Task: estimate the r2SCAN meta-GGA result for tetragonal K2TeBrCl5 (space group No. 107) (-1.2% uniaxial strain along [100]).
Answer: c-axis lattice parameter 10.46 angstrom, D_calc 2.839 g/cm^3, ⟨dNN⟩ 2.790 angstrom, shortest bond length from Br to its first coordination sphere 2.694 angstrom, d_max from Br to its first coordination shell 2.694 angstrom and mean transverse normal strain 0.334 %

Task: estimate the r2SCAN meta-GGA result for hexagonal Sc3FeGa3Ge2 (space group No. 189) (-1% biaxial strain in the (10-10) plane).
Answer: c-axis lattice parameter 3.920 angstrom, D_calc 6.045 g/cm^3, ⟨dNN⟩ 2.569 angstrom, shortest bond length from Ga to its first coordination sphere 2.487 angstrom, d_max from Ga to its first coordination shell 2.685 angstrom and strain component in the direction normal to (10-10) 0.679 %

Q: What does DFT (PBEsol) give for UCo5Si3 (space group P4/mmm) (+0.75% biaxial strain in the (001) plane) (remark: doubtful)?
A: The c-axis lattice parameter is 7.424 angstrom.

Q: What does r2SCAN meta-GGA give for tetragonal Pt3CuNiAl3 (space group No. 107) (-2% biaxial strain in the (100) plane)?
A: The c-axis lattice parameter is 14.22 angstrom, the D_calc is 11.92 g/cm^3, the ⟨dNN⟩ is 2.501 angstrom, the shortest bond length from Ni to its first coordination sphere is 2.492 angstrom, the d_max from Ni to its first coordination shell is 2.882 angstrom and the strain component in the direction normal to (100) is 2.229 %.